crystal, space group, theory, result
LiBiSe2, R-3m, r2SCAN with spin–orbit coupling, r2SCAN gap with the coupling 0.68 eV
Pd2RhTe2, "Ibam, no. 72", r²SCAN, colour CIELAB (L*) 81; colour CIELAB (a*) -2; colour CIELAB (b*) 5; colour CIELAB (C*) 5
V3WRu2, "P4/mmm, no. 123", r²SCAN, plasma frequency 4.00 eV; rms Fermi velocity 3.42 ×10⁵ m/s; resistivity times mean free path 12.0 ×10⁻¹⁶ Ω m²; lowest plasma frequency 3.47 eV; highest plasma frequency 4.24 eV; resistivity times mean free path along best axis 10.5 ×10⁻¹⁶ Ω m²
YFeGa5, "P4/mmm, no. 123", r²SCAN, largest spin moment within a sphere 2.08 μB
K2TlScF6, "R-3, no. 148", r²SCAN, mean electron effective mass 1.40 m_e
Ti4Ga5Sn, "P4/m, no. 83", r²SCAN, elastic constant (C11) 200 GPa; elastic constant (C12) 58.8 GPa; elastic constant (C13) 80.9 GPa; elastic constant (C33) 190 GPa; elastic constant (C44) 91.9 GPa; elastic constant (C66) 64.5 GPa
Ag3Mg(AsO4)2, "P1, no. 1", r²SCAN, "electrons per atom (filled shells, Ag 4d) 9.7; band centre from the valence band top (filled shells, Ag 4d) -2.06 eV; electrons per atom (filled shells, As 4s) 0.5; band centre from the valence band top (filled shells, As 4s) -9.16 eV; electrons per atom (filled shells, As 4p) 1.2; band centre from the valence band top (filled shells, As 4p) -5.48 eV"
TiMo4, "R-3m, no. 166", r²SCAN, states at the Fermi level per eV per atom of its element (Ti 3d) 0.45; states at the Fermi level per eV per atom of its element (Mo 4d) 0.35
Sc3Mg2Hf2, "Cmmm, no. 65", r²SCAN, reflectance (450 nm) 55 %; reflectance (550 nm) 55 %; reflectance (633 nm) 57 %; reflectance (650 nm) 57 %
Sc2MgInN, P4/mmm, r²SCAN, shear modulus 83.2 GPa; Young's modulus 197 GPa; Poisson ratio 0.18; density 4.69 g/cm³; hydrostatic bulk modulus 102 GPa; universal anisotropy index 0.19
Sr4CaAg2, "P21/m, no. 11", r²SCAN, formation energy -0.11 eV/atom
Ti9SnO20, "C2/m, no. 12", r²SCAN, elastic constant (C44) 62.7 GPa; elastic constant (C55) 127 GPa; elastic constant (C66) 107 GPa; elastic constant (C15) 44.1 GPa; elastic constant (C25) 33.7 GPa; elastic constant (C35) 28.6 GPa
LaAg5Se4, "Immm, no. 71", r²SCAN, field gradient Vzz (La) -2.77 ×10²¹ V/m²; field gradient's asymmetry (La) 0.98; quadrupole coupling size (La) 13.8 MHz; highest NQR line (La) 2.65 MHz
NaAu3ZrSe4, P-43m, r2SCAN+rVV10, mean electron effective mass 0.11 m_e
Y6ScS8, Fm-3m, r²SCAN, shear modulus 54.0 GPa; Young's modulus 134 GPa; Poisson ratio 0.24; density 4.19 g/cm³; hydrostatic bulk modulus 87.5 GPa; universal anisotropy index 1.1
Pd2ZnSi, "Cmcm, no. 63", r²SCAN, states at the Fermi level per eV per atom of its element (Pd 4d) 0.15; states at the Fermi level per eV per atom of its element (Zn 3d) 0.005; states at the Fermi level per eV per atom of its element (Si 3p) 0.28
BaCoTeO6, "C2, no. 5", r2SCAN+U, "electrons per atom (filled shells, Ba 5p) 5.9; band centre from the valence band top (filled shells, Ba 5p) -10.06 eV; electrons per atom (filled shells, Co 3d) 6.9; band centre from the valence band top (filled shells, Co 3d) -3.16 eV; electrons per atom (filled shells, Te 5s) 0.7; band centre from the valence band top (filled shells, Te 5s) -8.96 eV"
ZrV2Al5, "I4/mmm, no. 139", r²SCAN, volume 15.7 Å³/atom
Cd4Te3S, "Pmm2, no. 25", r2SCAN+rVV10, shear modulus 14.1 GPa; Young's modulus 38.4 GPa; Poisson ratio 0.36; density 5.62 g/cm³; hydrostatic bulk modulus 46.4 GPa; universal anisotropy index 1.1
Sr5Ga4, "C2/m, no. 12", r²SCAN, reflectance (450 nm) 46 %; reflectance (550 nm) 49 %; reflectance (633 nm) 53 %; reflectance (650 nm) 53 %
Sr2CrSbO6, I4/m, r2SCAN+U, gap slope with pressure 20.7 meV/GPa; theoretical gap slope with log volume -3.54 eV; theoretical least direct gap slope with log volume -3.56 eV; log moment slope with log volume 0.14; hydrostatic bulk modulus 171 GPa
K2Mg5Sn3, "I4/mmm, no. 139", r²SCAN, permittivity at 633 nm (ε1) 20; permittivity at 633 nm (ε2) 23
Tb4Rh7Sb6, "Im-3m, no. 229", r²SCAN, elastic constant (C11) 199 GPa; elastic constant (C12) 98.2 GPa; elastic constant (C44) 67.6 GPa
WNi4Pd3, "I4/mmm, no. 139", r²SCAN, volume 12.7 Å³/atom